Computed values

MgF2, (100) film, about 9 Å thick, with Cl for the outermost F; DFT (LDA); electron affinity 4.44 eV
vacancy-ordered double perovskite Rb2PdCl6 [Fm-3m], (111) surface, 22.8 Å film; DFT (r2SCAN); theoretical smallest direct gap 1.522 eV
(010) monoclinic CuAgO2 surface [C2/m, No. 12], 5.7 Å film; DFT (LDA); electronic density of states near the Fermi level (within about 0.2 eV) 0.676 states/eV per atom
monoclinic ReMoS2Te2 [Cm, No. 8]; PBE+D3(BJ); atomic volume 20.1 A^3/atom